First-principles data

Crystal, Symmetry, Case, Functional, Remark, Result
the gas-phase reaction HF + SiH(OSiH3)3 → H2 + SiF(OSiH3)3, -, second reactant: a molecular model of a hydride; surface modeled: silica, ωB97M-V//ωB97X-D3(BJ), -, ratio of the Eckart tunneling-corrected to the uncorrected rate constant for the highest TS at 100 °C 1.9; ratio of the Eckart tunneling-corrected to the uncorrected rate constant for the highest TS at 200 °C 1.4; ratio of the Eckart tunneling-corrected to the uncorrected rate constant for the highest TS at 300 °C 1.3; ratio of the Eckart tunneling-corrected to the uncorrected rate constant for the highest TS at 400 °C 1.2
Cl⁺ fragment ion production via e⁻ + TeCl2 → TeCl + Cl⁺ + 2e⁻ in the gas phase, -, -, r²SCAN-D4//ωB97X-D3(BJ), not checked against measurements, thermochemical threshold at 0 K 15.59 eV
β-Si3N4, -, "interstitial rhodium (Rh_i), most stable configuration of each charge state", HSE, the supercell may bias an open shell's anisotropy; it may have changed its form; not checked against measurements, "thermodynamic transition level (0/-1) relative to the valence band maximum, uniaxial stress along [100] giving -1% strain, energetically preferred orientation 3.871 eV"
3C-SiC, -, "carbon vacancy paired with an oxygen substitutional on carbon (V_C–O_C), 3C polytype, charge +1, spin 1/2, about Cs symmetry, nucleus: C with 4 Si at 1.87 to 1.90 Å, 1.87 Å from the atom with the most spin, mean of 2 alike", r²SCAN on HSE06 geometries, in a test radical the isotropic part was over 25% off the all-electron value, isotropic HFCC for ¹³C 30.8 MHz; anisotropic ¹³C HFC A_aniso (A∥ = A_iso + 2A_aniso) 5.89 MHz
gaseous MoCpMe2⁺, -, "triplet, cation of: (cyclopentadienyl)dimethylmolybdenum", ωB97X-D3(BJ), a ground state's spin is unsure, shortest center-to-ligand Mo-C distance 2.061 Å; maximum centre-to-ligand Mo–C distance 2.366 Å; angle C-Mo-C 119 degrees; lowest value of ∠C–Mo–Cp 114 degrees; maximum C–Mo–Cp angle 128 degrees
O(ads) on Mo(110) predosed with Br to 3.6 atoms per nm², -, lateral cell area: 1.12 nm², RPBE//rev-vdW-DF2, the same calculation in rev-vdW-DF2 missed its lab check on clean surfaces, energy of formation from H2O(g) and H2(g) -1.28 eV; weakening of adsorption relative to the clean surface (positive if weaker) 0.13 eV
amorphous SiO2 surface with an OH density of 4.1 nm⁻², -, "reaction [C4H10O3P]* + Ru(dmbd)(CO)3 → [C4H10O3P]Ru(dmbd)(CO)2* + CO (Ru(dmbd)(CO)3 = tricarbonyl(2,3-dimethylbutadiene)ruthenium) at a full inhibitor layer of butylphosphonic acid (bound by BuPO3H2 + OH* → PC4H10O3* + H2O; 3.4 per nm²), 1.45 nm² slab cell, gas phase at 10 Pa", transition-state theory on HSE06-D3(BJ)//r²SCAN+rVV10, not checked against measurements; an unconfirmed saddle; one patch of a glass that a learned potential made; the slab has a lower form; with estimated vibrations, "log10 of the net rate per site in s⁻¹ at 150 °C, ignoring competing reactions -12.7; log10 of the net rate per site in s⁻¹ at 250 °C, ignoring competing reactions -10.5; log10 of the net rate per site in s⁻¹ at 350 °C, ignoring competing reactions -8.9"
C2H4 on fluorinated β-phase Ga2O3(010) with terminal and bridging F densities of 2.9 and 8.7 nm⁻², -, "undissociated, 0.73 molecules/nm²", r²SCAN+rVV10, "the surface is metastable, as it has a lower form; a bond of the surface opens", "distortion energy of the surface on adsorption 1.22 eV; deformation energy of the adsorbate 0.05 eV; adsorbate-slab interaction energy, excluding deformation energies -2.11 eV; nonlocal correlation contribution to the adsorption energy (dispersion) -0.22 eV; adsorption ΔZPE 0.09 eV; highest-frequency harmonic mode of the adsorbate 3213 cm⁻¹"
perovskite SrTiO3 with 1 Sr replaced by La and 1 Ti by Al in a supercell of 8 formula units, -, "stress-free P1 structure, one SQS configuration, axes of the pseudocubic cell with a ≤ b ≤ c", GGA-PBEsol, the same calculation in PBEsol on the r2SCAN+rVV10 structure missed its lab check, a-axis high-frequency permittivity ε∞ 5.93; electronic dielectric constant ε∞ along b 5.97; high-frequency dielectric constant along c 5.98
tetragonal HfSiO4, "I4_1/amd, No. 141", germanium substitutional on hafnium (Ge_Hf), r²SCAN, -, unpaired-electron count n_unp at a net charge of +1 1; unpaired-electron count n_unp at a net charge of 0 0.0; unpaired-electron count n_unp at a net charge of -2 0.0
the reaction CHCHC* → CHC* + CH* on Ru/Si-terminated CsCl-type RuSi(110), -, -, harmonic transition-state theory on optB88-vdW//rev-vdW-DF2, the same calculation in rev-vdW-DF2 missed its lab check on barriers, "log10 k_fwd (s⁻¹) at 200 °C -2.8; log10 k_fwd (s⁻¹) at 300 °C 0.1; log10 k_fwd (s⁻¹) at 400 °C 2.1; log₁₀(k_−1/s⁻¹), reverse step, per site with θ = 1 for each reacting adsorbate, T = 300 °C 7.8"
adsorbed SiFI3 on the Si-terminated (011) surface of MnP-type RhSi (axis convention b < a < c), -, -, r²SCAN+rVV10//rev-vdW-DF2, "the same calculation in rev-vdW-DF2 missed its lab check; some starts fell apart, so it may be short-lived", "surface binding energy of the adsorbate, Eb (negative if bound) -0.92 eV; formation energy ΔEf with respect to gaseous HF, SiH4, HI and H2 -4.24 eV"
H-passivated Si(100)-2×1 surface made up of H–Si–Si–H dimers, -, "band of the rock of CH3 bonded to C (mixed with the C-C stretch of CH2 bonded to C and Si; wag of CH2 bonded to C and Si; the highest in wavenumber of 3 such; one mode per cell) at the reacting site after the step Si-H* + Si(nPr)Cl3 → Si-Si(nPr)Cl2* + HCl, A_cell = 1.2 nm²", r²SCAN+rVV10, "not checked against measurements; this method's intensities are noisy on Si and Ge, and weak ones by twofold or more; the product may have lower forms", IIR per cell (E ⊥ surface) 0.0 km/mol
"NiCp2 adsorbed on hydroxylated monoclinic HfO2(-111), with 2.3 terminal OH and 2.3 bridging OH per nm²", -, "undissociated, 0.76 molecules/nm²", RPBE-D3//r²SCAN+rVV10, not checked against measurements, "adsorption energy, negative when adsorption is favourable -0.73 eV"
adsorbate-free As-terminated Si(001) surface with 2×1 periodicity, -, "reaction P (adatom) + As (top layer) → P (top layer) + As (adatom) (incorporation of an adatom), lateral cell area of 2.36 nm²", HSE06-D3(BJ)//r²SCAN+rVV10, not checked against measurements, incorporation energy (negative if favourable) -0.24 eV
aqueous [Zn(C3H4N2)(H2O)5]²⁺, -, "octahedral, singlet, ligand bound by 1 ring N, protonated at ring N; ligand, in any protonation state: imidazole", B3LYP-D4/C-PCM with 12 explicit outer waters, -, avg. d(Zn–N_ring) 2.079 Å; mean zinc–oxygen distance for inner-sphere water ligands 2.172 Å; number of hydrogen bonds donated to outer-sphere water molecules 10; number of H-bonds accepted from outer-shell waters 3